Calculated properties

spinel Cu₂GeO₄, (001) surface plane by r2SCAN => E_surf 1.23 J m-2
Ni₂HfB₂ (space group #139) by r2SCAN => mean atomic volume 10.1 Å3/atom
AlPSe₂S₂ (space group #5) by HSE06 => theoretical Eg 3.34 eV
laihunite (Fe₃Si₂O₈) by PBEsol+DMFT at 600 K, paramagnetic (remark: probably too wide) => DMFT band gap in the paramagnetic phase 4.4 eV